First-principles data

sX-LDA predicts that LiCa2AlSe4 (space group I-4, tetragonal) has a calculated VBM–CBM gap of 3.48 eV.
TM predicts that NbSn2S3Se3 (space group R3, rhombohedral) (pressure: 6 GPa) has a calculated VBM–CBM gap of 0.00 eV.
B3PW91 predicts that 6H-SiC (space group P63mc) (+1.5% shear strain between [1-100] and [11-20]) has a calculated VBM–CBM gap of 3.28 eV. Experiment gives unstrained SiC (6H, P63mc) a band gap of 2.86 eV (300 K).
HSE gives Cs2RbAgF6 (space group Fm-3m, cubic) (remark: doubtful: a missing or small moment may come from starting with too little spin, or none) a calculated VBM–CBM gap of 0.00 eV.
HSE gives Si2C3 (space group C2/m, monoclinic) (ε_[100] = +2%, uniaxial) a calculated VBM–CBM gap of 2.00 eV.
HSE12s gives YCuO3 (space group R-3c, rhombohedral) ((0001)-plane biaxial strain: +1.6%) a calculated VBM–CBM gap of 0.00 eV.
GGA-PBEsol predicts that NiCuAl3 (space group Imm2, orthorhombic) has a calculated VBM–CBM gap of 0.00 eV.
BEEF-vdW gives Fe3Pt (space group Pm-3n) (spins up-up-down) a calculated VBM–CBM gap of 0.00 eV.
r²SCAN+rVV10 predicts that CuIn2S4 (space group P63mc) has a calculated VBM–CBM gap of 0.00 eV.
HSE gives Co3Pt4Cu (space group P4/mmm, tetragonal) a calculated VBM–CBM gap of 0.00 eV.
rSCAN predicts that GaAsAl4N2P4 (space group Cm) (on the lattice of InGaAl4N2P4) has a calculated VBM–CBM gap of 0.69 eV.
HSE06+D3 predicts that C4H3N3 (space group Pc, monoclinic) (ε_[001] = +4.5%, uniaxial) has a calculated VBM–CBM gap of 5.44 eV.
r²SCAN gives ZrHf2GeO8 (space group Cm, monoclinic) a calculated VBM–CBM gap of 4.29 eV.
DFT-LDA gives Co2AgCu2 (space group I4mm, tetragonal) a calculated VBM–CBM gap of 0.00 eV.
DFT-LDA predicts that Ti8CdCu3 (space group C2/m, monoclinic) has a calculated VBM–CBM gap of 0.00 eV.
r²SCAN+SOC gives Ti3Sn (space group Pm-3m, cubic) ((001)-plane biaxial strain: -0.8%) a calculated VBM–CBM gap of 0.00 eV.